Simulation summary

| compound | symmetry | case | theory | remark | result |
|---|---|---|---|---|---|
| NpNi₂Ge₂ | P4/mmm | [001] axis strained by +1.5%, remaining dimensions unchanged | PBEsol+SOC | doubtful: the result may owe much to the strain of another method's geometry | density of states within about 0.4 eV of the Fermi energy 1.607 states/eV per atom |
| Ir7Ga | Fm-3m | - | r²SCAN | - | volumetric mass density 20.61 g/cm³; nearest-neighbor distance averaged over all atoms 2.722 Å; a 7.698 Å; average nearest-neighbor distance at the 12-coordinate Ga site 2.722 Å |
| Pt₂Sn₃ | P2₁/m | - | DFT-LDA | - | computed band-gap energy 0.00 eV |
| AgPtAu₆ | I4/mmm | cell parameters taken from MgPtAu₆ | r²SCAN | - | compression modulus 166 GPa |
| PoCl₂ | P4/mmm | P4/mmm before relaxation | r2SCAN+SOC | - | computed band-gap energy 0.00 eV |
| Nb4W2Mo3 | P-3m1 | - | DFT-LDA | - | density of states within about 0.2 eV of the Fermi energy 0.568 states/eV per atom |
| C₃H₃BrN₂O₃ | P2₁/m | - | r2SCAN+D3(BJ) | - | a 6.800 Å; lattice parameter b 6.207 Å; c-axis length 6.978 Å; volumetric mass density 2.297 g/cm³; nearest-neighbor distance averaged over all atoms 1.271 Å; lattice parameter β (conventional cell) 106.8 ° |
| Hf₄SnS₃Se₇ | P3m1 | uniaxial strain ∥ [1-100]: +0.8% | HSE06+D3 | - | computed min. direct gap 1.915 eV; elastic strain energy 0.545 meV per atom; stress along the uniaxial loading direction (positive for tension) 0.934 GPa |
| Rb₂CoF₄ | I4/mmm | uniaxial strain ∥ [110]: +2% | r²SCAN | doubtful | computed band-gap energy 0.00 eV |
| Nb2MoO8 | Cmm2 | -2.4% uniaxial strain along [010] | PET-MAD-S 1.6 (machine-learned potential) | - | elastic strain energy 6.463 meV per atom; stress along the uniaxial loading direction (positive for tension) -6.116 GPa |
| Ag₂ZnSnOTe₃ | Cm | - | GGA-PBEsol | - | average nearest-neighbor distance at the 4-coordinate O site 2.160 Å |
| CdSbO2F | P21/m | - | HSE06+D3 | - | computed min. direct gap 3.175 eV |